First-principles data

Q: What does HSE06 hybrid DFT give for orthorhombic Se4 Sn3 (Pbam)?
A: The computed bandgap is 0.08 eV.

Q: What does r2SCAN meta-GGA give for VCo (Cmmm) (no spin)?
A: The calculated density is 7.97 g/cm^3, the cohesive energy E_c is 4.71 eV atom⁻¹ and the Fermi-level density of states is 1.226 per eV per atom.

Q: What does r2SCAN meta-GGA give for Ti4Co7Si6 (Im-3m)?
A: The phonon-limited resistivity at 300 K along the most conductive direction (r2SCAN) is 169.16 μΩ-cm, the ratio of the largest to the smallest principal resistivity calculated with r2SCAN is 1.00, the Ziman resistivity ρ_e-ph at T = 77 K (r²SCAN) is 15.94 μΩ-cm, the temperature coefficient of resistivity (TCR) due to electron-phonon scattering at 300 K, calculated with r2SCAN is 0.402 % per K, the τ_Drude (300 K, r2SCAN) is 11.9 fs and the ħω_p (r²SCAN) is 1.56 eV.

Task: estimate the r2SCAN+rVV10 result for monoclinic Cd1 P1 Sb1 Sn1 (Cc).
Answer: lattice thermal conductivity along the most conductive direction at 300 K (BTE, r2SCAN) 6.65 W/(m K)

Q: What does Boltzmann equation in the hybrid HSE06 give for orthorhombic magnesium tetraboride (Pnma) (temperature: 300)?
A: The HSE06-BTE ⟨κ_l⟩ at 300 K is 14.97 W/(m K), the κ_L along the lowest-κ direction at 300 K (HSE06, BTE) is 13.16 W/(m K), the highest-to-lowest directional ratio of lattice thermal conductivity κ_l at 300 K obtained by solving the BTE with HSE06 is 1.35, the phonon ⟨Γ/ω⟩ at 300 K (HSE06, BTE) is 1.07 % and the off-diagonal share of the lattice thermal conductivity at 300 K in an HSE06 BTE calculation is 3.62 %.

Task: estimate the r2SCAN meta-GGA result for tetragonal Ge1 P4 Si1 Zn2 (I-4).
Answer: lattice thermal conductivity along the most conductive direction at 300 K (BTE, r2SCAN) 31.36 W/(m K)

Task: estimate the full matrix elements in PBEsol, on HSE06's bands result for trigonal Ag2 Al1 Ga1 O4 (P-3m1).
Answer: hole mobility calculated with full matrix elements 10 cm²/Vs

Q: What does r2SCAN meta-GGA give for tetragonal Al1 F1 Ge1 Sr1 (P4/nmm) (remark: without scattering by electrons; metallic, and in good metals electrons carry most of the heat; the lattice part leaves out scattering by electrons, so may be too high)?
A: The a-axis lattice thermal conductivity at 300 K (r2SCAN, phonon BTE) is 8.09 W/(m K), the phonon thermal conductivity along b at 300 K from r²SCAN Boltzmann transport calculations is 8.09 W/(m K), the κ_L along c at 300 K (r2SCAN-BTE) is 3.39 W/(m K), the average lattice thermal conductivity κ_L at 300 K without isotope scattering (Boltzmann transport equation, r2SCAN) is 6.62 W/(m K) and the lattice thermal conductivity along the most conductive direction at 300 K (BTE, r2SCAN) is 8.09 W/(m K).

Q: What does r2SCAN meta-GGA give for CaPdGa (Pnma)?
A: The formation energy is -0.77 eV atom⁻¹.

Task: estimate the r2SCAN+U result for monoclinic Li1 Ni3 O4 (C2/m).
Answer: MFP above which phonons contribute half of κ_L at 300 K from the Boltzmann transport equation with r²SCAN+U 44.9 nm and r2SCAN+U BTE 4ph share of heat-carrying phonon scattering at T = 300 K 9.2 %

Q: What does r2SCAN meta-GGA give for TiNb3O6 (R-3)?
A: The magnetic moment per atom is 0.00 μ_B/atom.

Q: What does HSE06 hybrid DFT give for orthorhombic bismuth thiophosphate (Ibca)?
A: The computed bandgap is 2.29 eV.

Task: estimate the r2SCAN's bands fitted to HSE06's (with spin-orbit coupling) result for orthorhombic Cd1 Mg1 Se2 (Pna21) (temperature: 600, bands: hse06, carriers: electrons, doping: 19).
Answer: HSE06+SOC band gap of the bands used 2.52 eV

Task: estimate the a symmetry test for polarity (on r2SCAN+rVV10's structure) result for AgZn2InTe4 (I-42m).
Answer: intrinsic coercive electric field E_c 0 MV/cm

Q: What does r2SCAN+rVV10 give for rhombohedral Cs1 Er1 Te2 (R-3m) (remark: 4f moments left out)?
A: The magnetic moment per atom is 0.00 μ_B/atom.

Task: estimate the r2SCAN meta-GGA result for Na2HgSiO4 (I-42m).
Answer: cell volume per atom 13.8 A^3/atom